Computed values

Q: What does r2SCAN+rVV10 give for the β-Si₃N₄(0001) surface bearing 6.0 NH₂ and 6.0 NH per nm², with 0.7 HF per nm² adsorbed (1.50 nm^2 surface supercell)?
A: The mean Bader charge of added H bonded to 1 N is 0.38 e and the average H–N distance for added H with 1 bonded N neighbours is 1.015 Å.

Q: What does r2SCAN+rVV10 give for iridium (100) surface, bare before adsorption, with 13.6 × 10¹⁴ S atoms/cm² adsorbed (1.18 nm^2 surface supercell) (remark: a rebuilt layer, which a real surface needn't reach)?
A: The mean Bader charge of added S bonded to 3 Ir is -0.28 e and the average S–Ir distance for added S with 3 bonded Ir neighbours is 2.327 Å.

Task: estimate the r2SCAN+rVV10 result for aluminum (100) surface, bare before adsorption, with 9.4 × 10¹⁴ S atoms/cm² adsorbed (1.27 nm^2 surface supercell) (remark: a rebuilt layer, which a real surface needn't reach).
Answer: mean Bader charge of added S bonded to 3 Al -1.59 e and average S–Al distance for added S with 3 bonded Al neighbours 2.312 Å

Q: What does r2SCAN+rVV10 give for a rearranged form of bare monoclinic ZrO2(001), after adsorbing 16.8 HF per nm² (1.07 nm² cell) (remark: a rebuilt layer, which a real surface needn't reach)?
A: The mean Bader charge of added H bonded to 1 O is 0.65 e and the average H–O distance for added H with 1 bonded O neighbours is 0.977 Å.

Task: estimate the r2SCAN+rVV10 result for hydroxylated α-Al2O3(1-102), with 4.1 terminal OH and 4.1 bridging OH per nm², after adsorbing 3.3 HCl per nm² (1.22 nm² cell) (remark: the starting surface has a lower form).
Answer: mean Bader charge of added H bonded to 1 O 0.61 e and average H–O distance for added H with 1 bonded O neighbours 0.976 Å

Q: What does r2SCAN+rVV10 give for gold (100) surface, bare before adsorption, with 5.9 × 10¹⁴ F atoms/cm² adsorbed (1.34 nm^2 surface supercell)?
A: The mean Bader charge of added F bonded to 2 Au is -0.61 e and the average F–Au distance for added F with 2 bonded Au neighbours is 2.163 Å.